One impact of a neutral 25 eV Ar atom on TiN(111), with a full layer of NH in the places of the next N (incident along the normal, on a line that passes 1.44 Å from H 1.0 Å above the top and 1.54 Å from H 1.0 Å above the top, slab at 0 K) was studied in r2SCAN molecular dynamics (remark: one trajectory, not a mean), where its residual kinetic energy of the retained atoms when the run ends at 237 fs equals 6.75 eV, its final potential energy gain after 237 fs equals 9.10 eV and its accumulated damping loss E_damp to the surrounding solid at the last time step (t = 237 fs) equals 5.28 eV.
One impact of a neutral 25 eV Kr atom on one-layer-thick 2D WSe₂ (incident along the normal, aimed at a point 0.1 Å from the highest W atom, on a line that passes 1.84 Å from Se at the top and 1.87 Å from Se at the top, slab at 0 K) was studied in r2SCAN molecular dynamics (remark: one trajectory, not a mean), where its residual kinetic energy of the retained atoms when the run ends at 702 fs equals 7.32 eV, its final potential energy gain after 702 fs equals 9.63 eV and its accumulated damping loss E_damp to the surrounding solid at the last time step (t = 702 fs) equals 3.97 eV.
Within r2SCAN molecular dynamics, one impact of a neutral 25 eV H atom on p(2×2)-reconstructed Si(100) (initially bare, buckled dimers) after an uptake of 13.5 F atoms nm⁻² (at normal incidence onto a 0 K slab, aimed 0.1 Å from the highest Si, flight line 1.30 Å from F (height 0.8 Å above the top) and 1.50 Å from F (height 0.6 Å above the top)) (remark: the pseudopotentials make the closest collision's repulsion too low; one trajectory, not a mean) is found to have a residual kinetic energy of the retained atoms when the run ends at 75 fs of 1.69 eV, a final potential energy gain after 75 fs of 1.37 eV and an accumulated damping loss E_damp to the surrounding solid at the last time step (t = 75 fs) of 0.01 eV.